First-principles data

With LDA on r²SCAN+rVV10 geometries, we obtain for a shorted capacitor of polar (Pca21) Hf0.5Zr0.5O2 (001) between Ti-ended TiN(111) electrodes (8 cation planes thick, ordered alloy, rock-salt TiN strained to fit the film, abrupt single-domain model, polarization counted from cubic fluorite, with W in place of all the outermost cations and 1 O added for each outermost cation at its top interface) (remark: not checked against measurements; sensitive to spin) a Δ[(φn,top + φn,bottom)/2] between polarization states (up − down) of 0.35 eV.